GaN(10-10) with adsorbed NH2 (one per top Ga) and H (one per top N), reaction N-GaMe2* + NH3 → N-GaMe(NH2)* + CH4 (co-reactant's ligand exchange; following N-H* + GaMe3 → N-GaMe2* + CH4; the grafted Ga is bonded to one N and one NH2 of the surface), in-plane supercell area 0.99 nm²; rev-vdW-DF2//r²SCAN+rVV10 (remark: r2SCAN+rVV10 missed its lab check on barriers); activation barrier (from the adsorbed state): 1.98 eV; transition-state energy (relative to the separated reactants): 1.56 eV; reverse barrier (from the adsorbed products): 1.91 eV
amorphous Si3N4 with 4.3 NH2 and 4.3 NH per nm², reaction N-H* + MoCp2H2 → N-MoH(C5H5)2* + H2 (MoCp2H2 = bis(cyclopentadienyl)dihydridomolybdenum), 1.16 nm² cell; r²SCAN+rVV10 (remark: this method missed its lab check on barriers; its edge-sharing tetrahedra may be unusually reactive; one patch of a glass that a learned potential made; the slab has a lower form); activation barrier (from the adsorbed state): 2.69 eV; transition-state energy (relative to the separated reactants): 1.82 eV
OH-covered a-SiO2 with 4.1 OH nm⁻², reaction O-H* + SiMe3Cl → O-SiMe2Cl* + CH4 (first ligand exchange), in-plane supercell area 1.45 nm²; rev-vdW-DF2//r²SCAN+rVV10 (remark: not checked against measurements; one patch of a glass that a learned potential made); adsorption energy before reaction (negative if bound): -0.82 eV; reaction energy (from the separated reactants to the separated products): -1.64 eV; reaction energy (from the separated reactants to the adsorbed products, before desorption): -1.81 eV; desorption energy of the gaseous product: 0.17 eV
Al(CH3)3Cl on the (0001) surface of ruthenium; rev-vdW-DF2 (remark: a bond is so stretched that an adsorbate may be little more than its pieces; some starts fell apart, so it may be short-lived); net Bader charge on the adsorbate: 0.03 e; work function change on adsorption (one adsorbate per 1.02 nm²): -0.60 eV; highest harmonic wavenumber of the adsorbate: 3012 cm-1
diamond cubic Si (space group Fd-3m), B substitutional paired with the C interstitial (B(Si)–C(i)), most stable configuration of each charge state; HSE06 (remark: a charge isn't stable at this strain); change in formation energy at -2% biaxial strain in the (001) plane in the most favourable orientation (charge +1, Fermi level at the valence band top): 10 meV; change in formation energy at +2% biaxial strain in the (001) plane in the most favourable orientation (charge +1, Fermi level at the valence band top): 202 meV
isolated system of one neutral fluorine atom and one neutral iridium atom, state: lowest found, energy reference: free atoms; scalar-relativistic PBE0 (remark: not checked against measurements; lacks spin-orbit coupling, which matters here); interaction energy (1.4 Å apart): 2.125 eV; interaction energy (1.5 Å apart): -1.102 eV; interaction energy (1.6 Å apart): -2.748 eV
freestanding (001)-oriented HfO2 thin film 6 cation layers thick, cut from the ferroelectric orthorhombic Pca2_1 phase, polar c axis, OH⁻ groups added to the positive face and H⁺ ions to the negative face, 1 of each per 26 Å² surface cell; r²SCAN+rVV10 (remark: not checked against measurements); mean bond length of O bound to 2 cations (at the polarization's negative face): 2.00 Å; mean Bader charge of O bound to 2 cations (at the polarization's negative face): -1.25 e; mean bond length of O bound to 3 cations (at the polarization's negative face): 2.16 Å; mean Bader charge of O bound to 3 cations (at the polarization's negative face): -1.35 e; mean bond length of OH bound to 2 cations (at the polarization's negative face): 2.16 Å; mean Bader charge of OH bound to 2 cations (at the polarization's negative face): -0.68 e
EtSH adsorbed on bare amorphous InGaZnO4, not dissociated, surface concentration 0.86E14 cm-2; RPBE-D3//r²SCAN+rVV10 (remark: not checked against measurements; one small patch, and a learned potential made the glass; at best metastable, as a reacted form is lower in r2SCAN+rVV10); adsorption energy (negative if bound): -1.02 eV